First-principles data

## orthorhombic Ga4NAs2Sb (Pmm2)
PBEsol results
calculated energy gap: 0.00 eV

## gallium(II) sulfide (GaS), 2D slab, on the lattice of GaSe
HSE06@PBE results
calculated energy gap: 2.43 eV

## rhombohedral Cd5STe4 (R3m), on the lattice of Hg5STe4
PBE results
calculated energy gap: 0.24 eV

## rhombohedral Ga4Ge (R-3m)
HSE06 results
calculated energy gap: 0.49 eV

## BiInSe3, sheet, +1.6% biaxial strain in its plane
PBE+D4 results
calculated energy gap: 1.02 eV

## tetragonal Pb2TiSnO6 (P4/mmm)
PBE results
calculated energy gap: 1.85 eV

## RbGeI3 (Pm-3m)
PBEsol results
calculated energy gap: 0.29 eV

## ZrSnS4, 2D slab
HSE06 results
calculated energy gap: 1.14 eV

## rhombohedral copper gallium disulfide (CuGaS2) (R-3m), +3% biaxial strain in the (0001) plane, other dimensions held
LDA results
calculated energy gap: 0.00 eV
experiment: unstrained CuGaS2 (phase not stated): band gap 2.4 eV (approximate)

## monoclinic AlB2N3 (Cm)
GW (G0W0@PBE) results
calculated energy gap: 4.58 eV

## nickel(II) oxide (NiO), 2D slab
LDA+U results
calculated energy gap: 0.00 eV

## GaAlN2 (P3m1), -1.5% uniaxial strain along [0001]
PBE results
calculated energy gap: 2.66 eV

## trigonal MgCdTe2 (P3m1)
PBE0 results
calculated energy gap: 2.89 eV

## tetragonal CdZnS2 (P-4m2), -4.5% uniaxial strain along [100]
HSE06@PBE results
calculated energy gap: 2.19 eV

## 14H-SiC (P3m1), -2.4% biaxial strain in the (0001) plane
HSE06@PBE results
calculated energy gap: 2.61 eV
experiment: unstrained SiC (phase not stated): band gap 3.0 eV (298 K)

## orthorhombic Na2PtO2 (Immm), +0.5% uniaxial strain along [001]
HSE06 results
remark: doubtful: the k-points may have missed a band edge, or a crossing of bands
calculated energy gap: 3.13 eV

## arsenic tritelluride (As2Te3), 2D slab, -0.75% uniaxial strain along a shortest lattice vector
PBE results
calculated energy gap: 0.69 eV

## cubic NiSc (Pm-3m), on the lattice of NiTi
rSCAN results
calculated energy gap: 0.00 eV

## trigonal WMoSe3Te (P3m1), +2% biaxial strain in the (0001) plane
r²SCAN results
remark: doubtful: the gap is so narrow that the bands may be crossed or inverted
calculated energy gap: 0.04 eV

## TiPtTe4 (P2/m)
PBE results
calculated energy gap: 0.00 eV

## hexagonal In2GaAlO6 (P-6m2)
SCAN results
calculated energy gap: 2.09 eV

## tetragonal Pb2HfZrO6 (P4mm), +1% biaxial strain in the (100) plane
PBEsol results
calculated energy gap: 2.06 eV

## monoclinic TaNbO5 (Pm)
HSE06 results
calculated energy gap: 3.15 eV

## monoclinic Ge6TeSe5 (Cm), -1.2% uniaxial strain along [001]
HSE06@PBE results
remark: doubtful: the step to a band edge, which was taken from another method's bands, may not hold here
calculated energy gap: 0.29 eV

## hexagonal Pd2Ge (P-62m), +1.5% biaxial strain in the (0001) plane
PBEsol results
calculated energy gap: 0.00 eV

## tetragonal NaAlSi (P4/nmm), on the lattice of NaAlGe
PBE+D3(BJ) results
calculated energy gap: 0.00 eV
experiment: unstrained NaAlSi (P4/nmm): band gap 0 eV (a metal, no gap)

## In2PAs (P-4m2), +1% uniaxial strain along [100]
PBE+D3 results
calculated energy gap: 0.00 eV

## cubic boron arsenide (F-43m), -2.4% biaxial strain in the (001) plane, other dimensions held
HSE06@PBE results
calculated energy gap: 1.62 eV
experiment: unstrained BAs (cubic, F-43m): band gap 1.81 eV

## TiSiC2 (P3m1), on the lattice of TaSiC2
LAK results
calculated energy gap: 1.48 eV

## zinc-blende mercuric telluride
HSEsol results
calculated energy gap: 0.00 eV
experiment: band gap 0.0 eV (300 K)

## trigonal InGaAlP3 (P3m1)
PBE results
calculated energy gap: 1.17 eV

## orthorhombic TiSnSi2O8 (Immm)
PBEsol results
calculated energy gap: 1.82 eV